When substitutional barium on the potassium site in KH (Fm-3m, No. 225) is calculated with r²SCAN with HSE06 band edges (remark: further charges may be stable), the unpaired electrons (charge +1) is 0.00 and the unpaired electrons (charge 0) is 1.